GGA-PBEsol run on MnZnFe4O8 (space group F-43m), neutral Fe vacancy, 28-atom cell, from the pure elements (remark: doubtful) finished: E_form = 1.5 eV
optB88-vdW run on C3Ge3Si4Sn2 (space group P1, no. 1), Si_Sn^× center (next to 1 C), 24-atom cell, from the pure elements (remark: doubtful: it includes the strain energy of another functional's geometry) finished: E_form = -1.0 eV
r2SCAN-L run on Li3Nb4O12Sr (space group Im-3, no. 204), V_Li^× center, 40-atom cell, from the pure elements (remark: doubtful: it includes the strain energy of another functional's geometry) finished: E_form = 2.2 eV
SOGGA11 run on Pt2Pd8Sn (space group P-1), neutral Pt vacancy, 33-atom cell, from the pure elements (remark: doubtful: it includes the strain energy of another functional's geometry) finished: E_form = 1.2 eV
r²SCAN run on Ag5Ga4Zn2 (space group P-1, no. 2), V_Ag^× center (site 2 of 3), 33-atom cell, from the pure elements finished: E_form = 0.5 eV
SevenNet-l3i5+D3(BJ) (machine-learned potential) run on InLiO6Pb2 (space group R3, no. 146), V_Pb^× center (site 2 of 2), 30-atom cell, from the pure elements finished: E_form = 8.6 eV
SevenNet-0 (machine-learned potential) run on Ag3Al2Au3 (space group P-62m, no. 189), Au_Ag^× center, 24-atom cell, from the pure elements finished: E_form = -0.2 eV
LDA run on AuAg5In2 (space group Pbam), neutral In vacancy, 32-atom cell, from the pure elements (remark: doubtful: it includes the strain energy of another functional's geometry) finished: E_form = 1.8 eV
GGA-PBEsol run on Ge4La3Pt4 (space group Immm, no. 71), La_i^× center, 33-atom cell, from the pure elements finished: E_form = 2.7 eV
PBEsol+D3 run on AlAs2Ga2P (space group C2, no. 5), Ga_i^× center, 48-atom cell, from the pure elements (remark: doubtful: it includes the strain energy of another functional's geometry) finished: E_form = 2.8 eV
r2SCAN+D4 run on SrCa4S5 (space group C2/m), neutral S vacancy (next to 5 Ca and 1 Sr), 30-atom cell, from the pure elements finished: E_form = 5.6 eV
SCAN+rVV10 run on InGaAlAs3 (space group C2), neutral Al vacancy (site 2 of 2), 36-atom cell, from the pure elements (remark: doubtful: it includes the strain energy of another functional's geometry) finished: E_form = 4.0 eV
GGA-PBEsol run on Rh5Ge7 (space group I4mm), neutral Ge-on-Rh antisite (5-fold site), 36-atom cell, Ge-rich finished: E_form = 1.7 eV
HSE06 run on Au5In6Sb4 (space group P1, no. 1), In_Au^× center (site 4 of 5), 30-atom cell, from the pure elements (remark: doubtful: it includes the strain energy of another functional's geometry) finished: E_form = 0.7 eV
MACE-MPA-0 (machine-learned potential) run on KLa2TaO6 (space group R3), neutral Ta-on-La antisite (site 2 of 2), 30-atom cell, from the pure elements finished: E_form = 3.5 eV
r2SCAN+SOC run on CdNaS3Sb (space group C2/c, no. 15), V_S^× center (4-fold site), 24-atom cell, from the pure elements (remark: doubtful: it includes the strain energy of another functional's geometry) finished: E_form = 2.0 eV